Computed values

Ti occupying a Ni site at the coincidence-site-lattice Σ7 (321)[-111] symmetric tilt boundary in CsCl-type NiAl, solute swapped for a Ni atom 0.5 Å from the plane of the boundary, one per 0.92 nm² of boundary area; r2SCAN (remark: not checked against measurements); segregation energy from a substitutional site in bulk NiAl (negative if bound): -0.75 eV
Ti replacing Ni at the coincidence interface between NiAl(110) and Ru(0001), one solute atom per 0.93 nm², with Ru strained -0.2% and -2.2% to fit a 8:15 surface-cell match at 30° rotation; PBEsol (remark: not checked against measurements; an idealized interface, with no sites tried inside the Ru); segregation energy from a substitutional site in bulk NiAl (negative if bound) (most stable site): -1.85 eV